Within DFT (PBEsol), Al3GaN4 (Pm-3m) (P = 6 GPa) (remark: without LO-TO splitting) is found to have a highest zone-center phonon of 698 cm⁻¹.
Within MACE-MPA-0 (machine-learned potential), B1 scandium arsenide (remark: without LO-TO splitting) is found to have a highest zone-center phonon of 221 cm⁻¹.